| Compound | System | Theory | Remark | log10 k (s⁻¹) for barrier crossing from the initial state of the path, 400 °C | log10 k (s⁻¹) for barrier crossing from the initial state of the path, 600 °C | log10 k (s⁻¹) for barrier crossing from the initial state of the path, 800 °C | log10 k (s⁻¹) for barrier crossing from the initial state of the path, 1000 °C |
|---|---|---|---|---|---|---|---|
| otherwise bare Si(001)-(2×1) | reaction Ga(C2H5)2* → GaC2H5* + H* + C2H4(g) (β-hydride elimination; the group's β H atom goes to a surface Si atom that is three or more bonds from its site) at the two atoms of one dimer (Si-Ga(C2H5)2 and Si-H), 2.36 nm² surface cell | transition-state theory on r²SCAN+rVV10 | not checked against measurements; the surface rearranged as it relaxed | 10.0 | 10.5 | 10.9 | 11.2 |